First-principles data

transition-state theory with Eckart tunneling on ωB97M-V//ωB97X-D3(BJ) gives the exchange reaction TiF4(g) + Zn(C2H5)2(g) → Ti(C2H5)F3(g) + Zn(C2H5)F(g) (remark: not checked against measurements) a log10 rate constant (cm3 molecule-1 s-1, 100 °C, high-P limit) of -17.9, a log10 rate constant (cm3 molecule-1 s-1, 200 °C, high-P limit) of -17.2, a log10 rate constant (cm3 molecule-1 s-1, 300 °C, high-P limit) of -16.8 and a log10 rate constant (cm3 molecule-1 s-1, 400 °C, high-P limit) of -16.5.
r²SCAN+rVV10 predicts that a freestanding (011)-oriented ZrO2 thin film 8 cation layers thick, cut from the ferroelectric orthorhombic Pca2_1 phase (polar axis c, with 1 × (F⁻ added on the positive face and O replaced by F on the negative face) per 38 Å² cell) (remark: not checked against measurements) has a mean bond distance from F to its 2 nearest-neighbor cations at the surface the polarization points away from of 2.21 Å, a mean atoms-in-molecules (AIM) charge per F atom bonded to 2 cations at the negative (P−) polar face of -0.79 e, a mean bond distance from O to its 2 nearest-neighbor cations at the surface the polarization points away from of 2.03 Å, a mean atoms-in-molecules (AIM) charge per O atom bonded to 2 cations at the negative (P−) polar face of -1.27 e, a mean bond distance from O to its 3 nearest-neighbor cations at the surface the polarization points away from of 2.13 Å and a mean atoms-in-molecules (AIM) charge per O atom bonded to 3 cations at the negative (P−) polar face of -1.32 e.
rev-vdW-DF2//r²SCAN+rVV10 predicts that the removal of one surface atom as SiH4(g) on Si(111) slab with H surface coverage of 10.4 atoms per square nanometre, built from the bare (2×2) surface with adatoms and rest atoms (1.53 nm² cell) (remark: not checked against measurements; a rebuilt layer, which a real surface needn't reach; an upper bound) has a minimum removal energy over the sites sampled, any ligands coming from the surface of 2.55 eV.
HSE06-D3//r²SCAN+rVV10 gives NH2 adsorbed on AlN(0001), with NH2 on three in four of the top Al atoms and NH3 on the rest (coverage 1.00 per nm², intact) (remark: not checked against measurements; the slab has an unscreened polarization field) an energy of adsorption, negative when adsorption is favorable of -0.18 eV.
optB88-vdW//r²SCAN+rVV10 gives the reaction O-H* + Ru(tmm)(CO)3 → O-Ru(CO)3(tmm·H)* (Ru(tmm)(CO)3 = tricarbonyl(trimethylenemethane)ruthenium) at a full inhibitor layer of butylphosphonic acid (bound by BuPO3H2 + OH* → PC4H10O3* + H2O; 3.3 per nm²) on a-HfO2 with an OH site density of 6.7 sites/nm² (1.19 nm² cell) (remark: not checked against measurements; one patch of a glass that a learned potential made) a ΔE_rxn (separated reactants → adsorbed products) of 0.40 eV.
r²SCAN-D4//ωB97X-D3(BJ) gives the vapor-phase abstraction reaction between CuCl and SiH3 that yields a free Cu atom and SiH3Cl (remark: the same calculation in ωB97M-V missed its lab check on transition metals' reaction enthalpies) a ΔH_rxn at 298 K of -79.8 kJ mol⁻¹.
r²SCAN+rVV10 predicts that rutile TiO2 with 2 In for Ti and 1 O vacancy in 12 formula units (lowest arrangement found, stress-free, space group Pm) (remark: not checked against measurements; the rutile cell can't hold a distortion that may lower it) has an average distance from In to its bonded neighbors of 2.145 Å, a shortest In bond length of 2.101 Å, an effective co-ordination number of indium of 6, a maximum displacement of indium atoms from their ideal sites of 0.12 Å, an average distance from Ti to its bonded neighbors of 1.926 Å and a shortest Ti bond length of 1.744 Å.
harmonic transition-state theory on optB88-vdW//rev-vdW-DF2 gives the reaction Mo((CH3)3CN)2(N(CH3)2)2* → Mo(CH3C(CH2)(CH3)N)((CH3)3CN)(N(CH3)2)2* + H* on Mo(110) precovered with 9.1 O per nm² (1.75 nm² cell) (remark: the same calculation in rev-vdW-DF2 missed its lab check on clean surfaces' barriers; the layer rearranges into a higher form than its reference, and a lower one may exist; may be too fast, as any rise to the separated fragments isn't counted) a log10 of the forward rate constant in s⁻¹ at 200 °C of -0.2, a log10 of the forward rate constant in s⁻¹ at 300 °C of 2.1 and a log10 of the forward rate constant in s⁻¹ at 400 °C of 3.7.
DFT-PBEsol gives Sr- and O-deficient SrHfO3 perovskite (1 V_Sr and 1 V_O in 8 formula units) (lowest arrangement found, stress-free, space group Pm, pseudocubic axes a ≤ b ≤ c) (remark: the same calculation in r2SCAN+rVV10 missed its lab check) a frequency of the a-polarised soft phonon of 224 cm⁻¹, a soft-mode frequency (E ∥ b) of 238 cm⁻¹, a soft phonon frequency for polarization along c of 200 cm⁻¹, a soft-mode dielectric strength normalised to the sum over all polar phonons (E ∥ a) of 0.13, a relative weight of the soft mode in the phonon part of the permittivity (E ∥ b) of 0.13 and a soft-mode fraction of the ionic dielectric tensor component ε_ion,cc of 0.14.
LAK on r²SCAN geometries predicts that an O atom (bonded to 3 Zn at 1.86 to 1.92 Å) (the lower in coupling of 2 such) in amorphous InGaZnO_x (In/Ga/Zn molar ratio 1/3/6) (defect-free, quenched sample 1) (remark: such values missed their lab check; a learned potential made the glass) has a ¹⁷O QCC (C_Q) of 3.32 MHz.
PW6B95-D3(BJ)//ωB97X-D3(BJ) gives the gas-phase silylation Mo(CH2CHCH2)Cp(CO)2 + Si2H6 → Mo(SiH3)Cp(CO)2 + SiH3CH2CHCH2 (remark: not checked against measurements) a ΔH_rxn at 298 K of 43.8 kJ mol⁻¹.
CCSD(T)//ωB97X-D3(BJ) gives gas-phase negative ion formation via e⁻ + CHFClBr → CHFBr + Cl⁻ (remark: not checked against measurements) a thermochemical threshold at 0 K of -0.11 eV.
DFT-r2SCAN gives a free-standing (110) nanofilm (thickness 0.41 nm) of Ir (Fm-3m) (3 atomic layers, 300 K, current along [001]) (remark: not checked against measurements) a width-normalized ballistic conductance at ΔE_F = -0.2 eV of 5.74 G₀/nm, a width-normalized ballistic conductance at ΔE_F = -0.1 eV of 5.35 G₀/nm, a width-normalized ballistic conductance at ΔE_F = +0.1 eV of 10.7 G₀/nm and a width-normalized ballistic conductance at ΔE_F = +0.2 eV of 10.2 G₀/nm.
optB86b-vdW predicts that a parallel bilayer of SnS2 on HfS2 in AbC CaB stacking (sites lettered from the bottom, anions in capitals, strained to a common lattice) (remark: not checked against measurements; sensitive to the choice of valence shells) has an E − E(AbC AbC) of 75.76 meV per unit cell and a vertical separation between the closest atomic planes of neighboring layers of 3.566 Å.
rev-vdW-DF2//r²SCAN+rVV10 predicts that the reaction ZnCl2(py)* + pyridine(g) → ZnCl2(py)2* (py = pyridine) at a top Zn atom (originally bonded to 3 O) on clean (10-10) facet of wurtzite-structure ZnO (1.34 nm² cell) (remark: not checked against measurements; a state may be metastable) has a ΔE of ligand uptake of -0.91 eV.
binary-encounter-Bethe (BEB) theory on Hartree-Fock orbitals with an ωB97M-V threshold predicts that gaseous CoF2 (name: cobalt difluoride) (remark: not checked against measurements; Hartree-Fock's electronic state may differ from DFT's) has a σ_ion (total, electron impact, 12 eV) of 0.0157 Å², a σ_ion (total, electron impact, 15 eV) of 0.114 Å², a σ_ion (total, electron impact, 20 eV) of 0.755 Å², a σ_ion (total, electron impact, 30 eV) of 2.19 Å², a σ_ion (total, electron impact, 50 eV) of 3.78 Å² and a σ_ion (total, electron impact, 70 eV) of 4.50 Å².
ωB97M-V//ωB97X-D3(BJ) gives the gas-phase dissociative electron attachment e⁻ + MoF4Cl → MoF4⁻ + Cl (remark: not checked against measurements) a thermochemical threshold at 0 K of 0.11 eV.
r²SCAN+rVV10 gives wurtzite AlN with B on 25% of the cation sites, with the dopants confined to every second basal plane (stress-free, Al36B12N48 cell) (remark: this method missed its lab check) an optical dielectric constant normal to the c-axis of 4.42 and an ion-clamped dielectric constant parallel to c of 4.51.
scalar-relativistic r²SCAN gives a free pair of neutral magnesium and thallium atoms (lowest electronic state found, spin-unrestricted) an expectation value of the total spin-squared operator S² at r = 0.6 Å of 0.76, an expectation value of the total spin-squared operator S² at r = 0.7 Å of 0.76, an expectation value of the total spin-squared operator S² at r = 0.8 Å of 0.76, an expectation value of the total spin-squared operator S² at r = 0.9 Å of 3.76, an expectation value of the total spin-squared operator S² at r = 1 Å of 3.76 and an expectation value of the total spin-squared operator S² at r = 1.1 Å of 3.75.
DFT-r2SCAN gives an O atom (bonded to 4 In; 2.83 Å from the defect) at an O vacancy holding one H (charge +1; as H on metal; the missing O was bonded to 3 In; nearest metals In at 2.1 Å, In at 2.3 Å, In at 3.1 Å, In at 3.7 Å and In at 3.9 Å) in amorphous form of In2O3 (remark: such values missed their lab check; a learned potential made the glass; includes a lasting rearrangement of the glass) a ¹⁷O QCC (C_Q) of -2.05 MHz and a quadrupole asymmetry parameter η of 0.13.
DFT-r2SCAN gives polar orthorhombic (Pca21) HfO2 with Cd on 6.25% of the cation sites and compensating vacancies on 3.12% of the O sites (stress-free, one quasi-random Hf30Cd2O62 cell, uniform polarization reversal with the polar and spacer layers swapping roles) (remark: the same calculation in r2SCAN+rVV10 missed its lab check; real films switch at far lower fields) an ideal coercive field from the steepest point of the switching energy profile, forward of 14.1 MV/cm and an E_c (intrinsic, max. path slope, backward) of 8.4 MV/cm.
LAK on r²SCAN geometries predicts that an In atom (bonded to 6 O; 3.85 Å from the defect) at an O vacancy holding two H (charge 0; as two H on metals; the missing O was bonded to 1 In, 1 Ga and 2 Zn; nearest metals Ga at 1.9 Å, Zn at 2.1 Å, Zn at 2.1 Å, In at 2.4 Å and Zn at 3.3 Å) in amorphous InGaZnO_x (In/Ga/Zn molar ratio 2/1/3) (remark: such values missed their lab check, which had only other elements; a learned potential made the glass) has a ¹¹⁵In quadrupolar coupling constant C_Q of -260 MHz.
ωB97M-V/SMD//B3LYP-D4 with 12 explicit outer waters gives aqueous [Al(SO4)2(H2O)4]⁻ (octahedral, singlet, ligand bound by 2 sulfuryl O; ligand, in any protonation state: sulfate) a total IAO charge of the explicit outer hydration shell of 0.04 e.
DFT-r2SCAN predicts that an In atom (neighbours O at 2.16, 2.16, 2.16, 2.18, 2.25 and 2.38 Å; nearest metal Zn at 3.08 Å; 6.13 Å from the defect) at an O vacancy (charge +1; the missing O was bonded to 1 In, 1 Ga and 1 Zn; nearest metals Ga at 1.9 Å, Zn at 2.0 Å, In at 2.6 Å, In at 3.1 Å and Ga at 3.4 Å) in amorphous InGaZnO_x (In/Ga/Zn molar ratio 1/2/1) (remark: not checked against measurements; a learned potential made the glass; this method's Ga and In couplings were 30 to 70% too small in two measured radicals; the isotropic part lacks core polarization; this form is never the stable one in HSE06) has a ¹¹⁵In isotropic hyperfine coupling constant of 72.2 MHz, a smallest-magnitude principal value of the ¹¹⁵In hyperfine tensor of 70.0 MHz, a principal value of A(¹¹⁵In) with the second-largest magnitude of 70.1 MHz and a ¹¹⁵In HFCC (largest-magnitude principal component) of 76.6 MHz.